Computed values

Ta diffusion along the coincidence interface between Mo (110) and the (0001) face of β-Si3N4, commensurate 15:2 interface supercell, rotated 19.5°, Si3N4 strained 3.6%/1.5% by r²SCAN (remark: this method missed its lab check; an idealized interface) → activation energy for migration of the Ta–vacancy pair on Mo sites along [-111] 3.28 eV, activation energy for migration of the Ta–vacancy pair on Mo sites along [1-12] 3.28 eV, barrier to tantalum migration by an interstitial or interstitialcy mechanism along [-111] 4.97 eV, barrier to tantalum migration by an interstitial or interstitialcy mechanism along [1-12] 4.69 eV
wurtzite GaN with Gd on 33.3% of the cation sites, (0001) film at 0% biaxial strain, one quasi-random Ga32Gd16N48 cell, uniform polarization reversal through the layered hexagonal structure by GGA-PBEsol → spontaneous polarization Ps (half the switched charge along c) 107.5 μC/cm²
AlN (aluminium nitride), Li-for-Al substitution, total magnetic moment 1 μB for q = -1 and 0 μB for q = -2 by DD-r²SCAN (remark: such values missed their lab check) → emission bandwidth at 0 K for electron capture by a center of charge -1 0.64 eV, FWHM at 0 K of the luminescence from hole capture by a centre of charge -2 0.56 eV
Si(110) terminated with one H per outermost Si atom, etch step (*Si)(*SiH)2SiI + I(g) → (*SiH)2SiI2 + *Si• (I• breaking the Si-Si back bond), in-plane supercell area: 1.25 nm2 by transition-state theory on HSE06-D3(BJ)//r²SCAN+rVV10 (remark: this method missed its lab check on barriers; semilocal DFT tends to lower or remove radicals' barriers; without the halogen atom's spin-orbit coupling) → log10 r (r in s⁻¹ per free site) from the gas phase at 1 Torr, 250 °C 2.4, log10 r (r in s⁻¹ per free site) from the gas phase at 1 Torr, 600 °C 3.2
clean (110) surface of In0.5Ga0.5As, O atom (bonded to H and C, and to Ga of the surface) of intact adsorbed iPrOH, coverage = 0.69/nm2 by HSE06 ΔSCF on r²SCAN+rVV10 geometries (remark: its lab check passed, but had no case like this; the alloy is an ordered stand-in) → O 1s binding energy (referenced to the vacuum level of the adsorbate-free surface, calibrated to one measured line) 538.07 eV
orthorhombic YF3 (Pnma), interstitial Ar by DD-RSH-CAM (remark: this charge state isn't settled) → distance between Ar and its nearest neighbor F in the +2 charge state 2.62 Å, distance between Ar and its nearest neighbor F in the 0 charge state 2.62 Å, distance between Ar and its nearest neighbor F in the -2 charge state 2.62 Å, distance between Ar and its nearest neighbor F in the -4 charge state 2.63 Å
shorted metal-ferroelectric-metal structure of Pca2_1 Hf0.5Zr0.5O2(001) with N-terminated HfN(111) as top and bottom electrodes, 8 cation layers, ordered alloy, rock-salt HfN strained to match the film, abrupt interfaces, single domain, polarization referenced to cubic fluorite by LDA on r²SCAN+rVV10 geometries (remark: the same calculation in HSE06 missed its lab check; the electrode is strained by up to 5.3%; an electrode reconstructed; sensitive to spin) → EC − EF at the interface that the polarisation points away from 1.08 eV, Schottky barrier for electrons ΦBn (P toward the contact) 0.48 eV, hole SBH at the interface on the tail side of the polarization vector 2.87 eV, Schottky barrier for holes ΦBp (P toward the contact) 3.47 eV
aqueous-phase oxidation of Cd(OH)(H2O)2-SH (a model cluster for CdS) with Br2 at the Cd-S bond, 3 extra explicit H2O, [etchant] = 1 M, multistep oxidation pathway by ωB97M-V/SMD//B3LYP-D4 (remark: this method missed its lab check; the metal has fewer neighbors than in many solids, so may react far more easily than its film; the metal may hold too few waters; ωB97M-V's barriers on metals are below measured ones) → effective activation Gibbs energy at 25 °C (maximum rise above the lowest preceding minimum, reactants included) 37.2 kJ/mol, common logarithm of the transition-state theory (TST) rate per bond per second in 1 molar etchant at 25 °C 6.3
a-Ga-Zn-O (cation ratio Ga:Zn = 1:5), O atom (neighbours Ga at 1.82 Å (which has 4 O), Zn at 1.96 Å (4 O), Zn at 1.97 Å (4 O)), quenched sample no. 4, free of defects, convolved with a 1 eV broadening function, energies calibrated on the observed peak of ZnO by LAK with a full core hole on r²SCAN geometries (remark: such values missed their lab check; a learned potential made the glass) → O K-edge absorption onset at a cross section of 0.25 Mb 531.94 eV, O K-edge absorption centroid position in the 528–548 eV window 538.42 eV, oxygen K-edge absorption peak energy (1st of 2 peaks) 534.8 eV, energy of the 2nd of 2 maxima in the oxygen K-edge X-ray absorption spectrum 542.8 eV
polar o-phase HfO2 (Pca21, No. 29) with anion-site fractions of 3.12% N and 3.12% H, Pbcm-mediated uniform switching, O displaced through the metal planes, Hf32O60N2H2 supercell, no external stress by r²SCAN+rVV10 (remark: not checked against measurements) → ferroelectric switching energy barrier 161.8 meV per formula unit, E_reversed − E_initial (dopants fixed in place) 14.4 meV per formula unit, spontaneous polarization Ps (half the switched charge along c) 66.5 μC/cm²
amorphous SiO2 with 1.4 free OH per nm², etch step (*O)2Si(OH)2 + H2O(g) → (*O)Si(OH)3 + *OH (H2O breaking the Si-O back bond, with a neighbouring group of the surface as the proton's relay; once the site has reacted with 1 H2O), at the Si that starts bonded to O at 1.61, O at 1.63, O at 1.63 and O at 1.64 Å, whose 1.63 Å bond breaks, 1.45 nm² cell by r²SCAN+rVV10 (remark: this method missed its lab check on barriers; a higher saddle may lie on the way; one patch of a glass that a learned potential made; one site of one small amorphous model; other bonds change too; the saddle covers only a later part of the step; the saddle covers only part of the step; the surface is metastable, as it has a lower form) → reverse activation energy from an intermediate 1.18 eV
zircon-type hafnium(IV) silicate, diffusion of interstitial K, path: the lowest for long-range travel along one line, charge +1 by GGA-PBEsol (remark: not checked against measurements) → migration energy ΔEm 0.03 eV, migration volume (positive if pressure raises the barrier) 0.6 Å³, strain derivative of the migration barrier for biaxial strain in the (001) plane (tensile positive) -19 meV/%, smallest signed change in migration barrier per unit tensile strain over all orientations, uniaxial stress along [100] -13 meV/%, max. dE_m/dε over orientations (uniaxial stress ∥ [100], tensile ε > 0) -5 meV/%